formula	case	functional	remark	result
an isolated pair of neutral K and Lu atoms	lowest electronic state found, classical scattering by the repulsive part of the potential, by centre-of-mass energy	scalar-relativistic PBE0	not checked against measurements	elastic momentum-transfer cross section Q_m at 100 eV 4.34 Å²; elastic momentum-transfer cross section Q_m at 300 eV 2.60 Å²; elastic momentum-transfer cross section Q_m at 1000 eV 1.39 Å²; elastic momentum-transfer cross section Q_m at 3000 eV 0.723 Å²
an isolated pair of neutral F and Zr atoms	lowest electronic state found, classical scattering by the repulsive part of the potential, by centre-of-mass energy	scalar-relativistic Hartree-Fock	not checked against measurements	elastic momentum-transfer cross section Q_m at 100 eV 2.73 Å²; elastic momentum-transfer cross section Q_m at 300 eV 1.66 Å²; elastic momentum-transfer cross section Q_m at 1000 eV 0.844 Å²; elastic momentum-transfer cross section Q_m at 3000 eV 0.380 Å²
an isolated pair of neutral Fe and Cd atoms	lowest electronic state found, classical scattering by the repulsive part of the potential, by centre-of-mass energy	scalar-relativistic LDA	not checked against measurements	elastic momentum-transfer cross section Q_m at 100 eV 4.23 Å²; elastic momentum-transfer cross section Q_m at 300 eV 2.60 Å²; elastic momentum-transfer cross section Q_m at 1000 eV 1.41 Å²; elastic momentum-transfer cross section Q_m at 3000 eV 0.761 Å²
isolated neutral Sn–Te diatomic system	lowest electronic state found, classical scattering, repulsive part of the potential, vs. center-of-mass energy	scalar-relativistic MP2	not checked against measurements	elastic momentum-transfer cross section Q_m at 100 eV 5.61 Å²; elastic momentum-transfer cross section Q_m at 300 eV 3.67 Å²